DFT results

Q: What does LDA give for cubic V (vanadium) [Im-3m, cubic]?
A: The electronic DOS in a window of about ±0.2 eV centered on the Fermi energy is 1.678 states/eV per atom, the Fermi-surface average of v$_F$ is 4.217 10⁵ m/s, the Drude ħω_p (rms average over x, y and z) is 8.767 eV and the directionally averaged resistivity–mean free path product is 3.236 10⁻¹⁶ Ω m².
Experiment gives it a plasma energy of 4.92 eV (from infrared Drude fit, optical).

Q: What does GGA-PBEsol give for AuPb4 [Ccce] (+3.6% shear strain between [100] and [001])?
A: The electronic DOS in a window of about ±0.2 eV centered on the Fermi energy is 0.498 states/eV per atom and the σ$_{shear}$ is 0.531 GPa.

Q: What does GGA-PBE give for AgIn [Pm-3m]?
A: The electronic DOS in a window of about ±0.2 eV centered on the Fermi energy is 0.394 states/eV per atom, the Fermi-surface average of v$_F$ is 12.13 10⁵ m/s, the stiffness matrix element C11 is 47.97 GPa, the stiffness matrix element C12 is 55.11 GPa and the stiffness matrix element C44 is 0.62 GPa.

Task: estimate the LDA result for CoZrH3 [Cmcm].
Answer: electronic DOS in a window of about ±0.2 eV centered on the Fermi energy 0.484 states/eV per atom and DOS spin polarization near E$_F$ 0.23 %

Task: estimate the GGA-PBEsol result for a sheet of TaMo3S8 (on the lattice of TaMo3Se8).
Answer: electronic DOS in a window of about ±0.2 eV centered on the Fermi energy 0.249 states/eV per atom

Q: What does BLYP give for cubic MoTi [Pm-3m, cubic]?
A: The electronic DOS in a window of about ±0.2 eV centered on the Fermi energy is 1.847 states/eV per atom, the Fermi-surface average of v$_F$ is 3.968 10⁵ m/s, the stiffness matrix element C11 is 195.1 GPa, the stiffness matrix element C12 is 142.1 GPa and the stiffness matrix element C44 is -10.83 GPa.

Q: What does GGA-PBEsol give for orthorhombic Ta$_2$W [Fmmm, orthorhombic]?
A: The electronic DOS in a window of about ±0.2 eV centered on the Fermi energy is 0.911 states/eV per atom and the Fermi-surface average of v$_F$ is 5.687 10⁵ m/s.

Task: estimate the GGA-PBE result for rhombohedral IrNiSi$_4$ [R-3m, rhombohedral] (at 2.5 GPa).
Answer: electronic DOS in a window of about ±0.2 eV centered on the Fermi energy 0.212 states/eV per atom